{"compound": "CuInSeS", "space_group": "#9", "method": "DFT-LDA", "volume [Å^3/atom]": 22}
{"compound": "SrZrSe3", "space_group": "Pnma", "method": "GGA-PBEsol", "volume [Å^3/atom]": 25}
{"compound": "Ir4AgCu", "space_group": "#38", "method": "r²SCAN", "volume [Å^3/atom]": 14}
{"compound": "MnPd4CuNi3", "space_group": "Fmm2", "method": "GGA-PBEsol", "volume [Å^3/atom]": 13}
{"compound": "YSc2N3", "space_group": "Cmcm", "method": "HSE", "volume [Å^3/atom]": 15}
{"compound": "Ti3In", "space_group": "#123", "method": "HSE", "volume [Å^3/atom]": 18}
{"compound": "Al8Sb3P5", "space_group": "C2", "method": "HSE", "volume [Å^3/atom]": 25}
{"compound": "Zr4Al", "space_group": "#87", "method": "MACE-MPA-0 (machine-learned potential)", "volume [Å^3/atom]": 21}
{"compound": "Ga2AsSb", "space_group": "#4", "method": "GGA-PBEsol", "volume [Å^3/atom]": 21}